At the TASK on r2SCAN geometries level, the P-4m2 phase of InAlP2 with cadmium substituted for 6.25% of its indium atoms (6.8×10²⁰ dopants per cm³) (ordered alloy supercell, periodic charge-neutral doping, pristine r2SCAN lattice constants, SOC not included) (remark: the same calculation in HSE06 missed its lab check) shows a m_opt (pristine host, rigid-band model, equal hole density) of 0.646 m₀ and an unscreened plasmon energy of the undoped host at matched hole density in the rigid-band approximation (RBA) of 1.21 eV.
According to r2SCAN meta-GGA, Se-doped GaP (F-43m, 7.7×10²⁰ cm⁻³, 3.12% of P sites substituted) (periodically repeated neutral dopants, lattice constants fixed at the undoped r2SCAN values) (remark: the same calculation in HSE06 missed its lab check) has a change in the electron optical mass on including SOC (rigid bands of the undoped host filled with as many electrons) of 0.0 %.
At the r2SCAN+rVV10 level, the reaction Si-O + CH3OH → Si-OCH3 + H-O of one molecule with one Si-O bond in amorphous Si40O40N18C10H14 cell representing SiOCN with 11 at.% H (product state for one representative 1.6 Å bond, attacked Si coordinated to 3 O and 1 C, leaving O coordinated to 2 Si at 120° to that bond) (remark: the glass is a bond-switching model; other bonds change too; the attacked bond doesn't fully break) shows an attacked-Si Bader charge of 3.16 e, a Bader charge on the leaving O atom of -1.52 e, a partial charge (Bader) on the molecule's O of -1.45 e and an atoms-in-molecules (AIM) net charge of the transferred hydrogen of 0.67 e.
According to DD-r2SCAN + one-dimensional multiphonon theory with HSE06 coupling, a Cr substitutional on La in hexagonal lanthana in P-3m1, trigonal (M_tot = 2 μ_B at q = +1, M_tot = 3 μ_B at q = 0) (remark: the host also self-traps holes; from an extrapolated curve; such values missed their lab check badly, and real capture can be far faster) has a direct multiphonon hole capture cross-section at room temperature, charge state 0 of 5.2e-20 cm².
According to rev-vdW-DF2, acac dissociation from adsorbed Al(acac)(CH3)2 to Al(CH3)2* + acac* on Pt(111) (acac: acetylacetonate) (remark: a reactant or product has no intact minimum; further bonds break past the saddle) has a d(Al–O) at the transition state for the bond being cleaved of 3.56 Å, an abs(ν_imag) at the TS, rigid slab of 58 cm^-1, a total net Bader charge of the adsorbed species in the TS geometry of 1.17 e and a ΔE_ZPE‡ for the forward reaction of -0.03 eV.
At the HSE06 band edges on the r2SCAN+rVV10 line-up level, a shorted metal-ferroelectric-metal structure of Pca2_1 Hf0.5Zr0.5O2(001) with Mo(110) as top and bottom electrodes (8 cation planes thick, ordered alloy, bcc Mo strained to fit the film, single domain, polarization counted from cubic fluorite, with In in place of all the outermost cations and 1/2 O removed for each outermost cation at its top interface, polarized away from the top interface) (remark: this method missed its lab check; an interface reacted) shows an electron Schottky barrier height with polarization pointing away from the interface of 3.74 eV, an electron barrier Φ_e at the interface with positive bound polarization charge of 1.83 eV, a hole SBH at the interface on the tail side of the polarization vector of 1.90 eV and a depth of the valence-band maximum below the electrode Fermi level (P toward the interface) of 3.81 eV.
At the harmonic transition-state theory on RPBE//rev-vdW-DF2 level, the dissociation of adsorbed CH3CH2I into adsorbed CH3CHI and H on CH3-precovered Ru(0001) (5.9 CH3 per nm²) (in-plane cell area 1.02 nm²) (remark: the barrier may be too high, as the path starts above the reactants' lowest state) shows a log10 k_f(200 °C) in s⁻¹ of -2.4, a log10 k_f(300 °C) in s⁻¹ of 0.1 and a log10 k_f(400 °C) in s⁻¹ of 1.9.
At the HSE06-D3(BJ)//r2SCAN+rVV10 level, the reaction O-H* + Sn(OMe)4 → O-Sn(OMe)3* + MeOH (first ligand exchange) on hydroxylated rutile SnO2(110) with terminal OH at 4.7 nm⁻² and bridging OH at 4.7 nm⁻² (A = 1.29 nm² per surface cell) (remark: not checked against measurements; sensitive to the slab's thickness) shows a reaction energy ΔE, separated reactants → separated products, at the most favorable site found of -1.26 eV.
At the HSE06 hybrid DFT level, Cr at an interstitial site in cubic zinc telluride (remark: a lower state may be missing; the guest may have taken a host atom's site; spin-orbit coupling matters here, and is left out; less sure for a partly filled d or f shell; a charge may not be stable; this method missed its lab check) shows a (-/0) level relative to the valence band maximum of 2.27 eV and a (-/0) level's depth below the conduction band minimum of 0.06 eV.
According to DD-r2SCAN + one-dimensional multiphonon theory with HSE06 coupling, a complex of N on a lattice site and Sn on a lattice site in diamond cubic silicon (M_tot = 1 μ_B at q = 0, M_tot = 0 μ_B at q = -1) (remark: from an extrapolated curve; other routes probably dominate; such values missed their lab check badly, and real capture can be far faster) has a direct multiphonon hole capture cross-section at room temperature, charge state -1 of 1.7e-19 cm².
At the DFT (PBEsol) level, the band of the umbrella of CH3 bonded to C (2 modes per cell) at the reacting site after the step O-H* + GaEt3 → O-GaEt2* + C2H6 on hydroxylated m-HfO2(-111) with 2.3 terminal and 2.3 bridging OH groups per nm² (in-plane cell area of 1.3 nm²) (remark: such values missed their lab check in r2SCAN+rVV10; the product may have lower forms) shows an intensity-weighted harmonic frequency ΣI_iω_i/ΣI_i of 1332 cm^-1.
At the CCSD(T)//ωB97X-D3(BJ) level, the gas-phase dissociative ionization e⁻ + TaF4(OH) → TaF4 + OH⁺ + 2 e⁻ (remark: not checked against measurements) shows a thermodynamic threshold energy at 0 K of 17.94 eV.